With r²SCAN, we obtain for Pbca-HfO₂ (antipolar orthorhombic polymorph) (εxx = εyy = -1% referred to the polar phase's (101) plane, this phase's own lowest-energy orientation) (remark: not checked against measurements) a calculated band gap of 4.89 eV.
With HSE, we obtain for Bi-site C (C(Bi)) in rhombohedral dibismuth tritelluride a distance from the C atom to its nearest neighbour, Te (charge +3) of 2.07 Å, a displacement of the C atom from the lattice site (charge +3) of 1.42 Å, a distance from the C atom to its nearest neighbour, Te (charge +1) of 2.06 Å, a displacement of the C atom from the lattice site (charge +1) of 1.44 Å, a distance from the C atom to its nearest neighbour, Te (charge 0) of 2.11 Å and a displacement of the C atom from the lattice site (charge 0) of 1.25 Å.
With r2SCAN+rVV10, we obtain for antipolar orthorhombic (Pbca) HfO₂ doped with 6.25 cat.% Ce (lattice-matched to the polar phase's (111) plane under 0% biaxial strain, own minimum-energy orientation, cation disorder from a single Hf₃₀Ce₂O₆₄ SQS) (remark: not checked against measurements) a calculated band gap (counting any defect levels) of 2.52 eV.
With HSE, we obtain for an O monovacancy neighboring an O monovacancy (V(O)–V(O)) in ordered Hf₀.₅Zr₀.₅O₂ in Pc (polar orthorhombic phase, Hf and Zr in alternate (001) planes, charge -1, spin 1/2, on the O site with 2 Hf and 2 Zr at a mean 2.19 Å and the O site with 2 Hf and 2 Zr at a mean 2.19 Å, about C1 symmetry, nucleus: Hf with 7 O at 2.04 to 2.26 Å, 3.5 Å from the atom with the most spin) (remark: hardly checked against measurements for such a metal; this charge is never the stable one; the isotropic part lacks core polarization) an isotropic ¹⁷⁷Hf hyperfine coupling a of 11.2 MHz and an axial ¹⁷⁷Hf hyperfine coupling b (A∥ = a + 2b) of -0.44 MHz.
With r²SCAN, we obtain for K interstitial migration in wurtzite zinc monoxide in P6₃mc (path: the lowest for long-range travel within one plane, charge +1) (remark: a rival form or path lies close; it may have changed its form; not checked against measurements) a migration barrier at -2% biaxial strain in the (001) plane of 0.772 eV.
With LAK, we obtain for Ni3P-type Ta₃Ge (geometry optimized at the r²SCAN level) a mean Fermi velocity of 1.94 ×10⁵ m/s.
With transition-state theory with Eckart tunneling on r2SCAN-D4//ωB97X-D3(BJ), we obtain for the gas-phase silylation Ir(acac)(CO)2 + SiHCl3 → Ir(SiCl3)(CO)2 + Hacac (Hacac: acetylacetone (enol), acac: acetylacetonate) (remark: not checked against measurements) a log10 of the rate constant in cm³ molecule⁻¹ s⁻¹ (100 °C, high-pressure limit) of -26.6, a log10 of the rate constant in cm³ molecule⁻¹ s⁻¹ (200 °C, high-pressure limit) of -24.1, a log10 of the rate constant in cm³ molecule⁻¹ s⁻¹ (300 °C, high-pressure limit) of -22.4 and a log10 of the rate constant in cm³ molecule⁻¹ s⁻¹ (400 °C, high-pressure limit) of -21.2.
Calculations on the gas-phase dissociation ZrF(NH2) → ZrF + NH2 with ωB97M-V//ωB97X-D3(BJ) (remark: not checked against measurements; a ground state's spin is unsure) yield a bond dissociation energy at 0 K of 4.19 eV.